Calculated properties

[LDA] monoclinic CsNaGe2Br6 (space group Pm, no. 6) (remark: doubtful): harmonic mean of the directional hole effective masses = 1.930 mₑ
[LDA (VWN)] tetragonal Sc2BiO4I (space group P4/mmm, no. 123): harmonic mean of the directional hole effective masses = 0.851 mₑ
[mBJ] rhombohedral Al2O3 (space group R-3, no. 148), (0001) in-plane biaxial strain of -4.5%, no out-of-plane cell relaxation (remark: doubtful): harmonic mean of the directional hole effective masses = 1.631 mₑ
[PBE] monoclinic La2LuAlO6 (space group Cm, no. 8): harmonic mean of the directional hole effective masses = 1.950 mₑ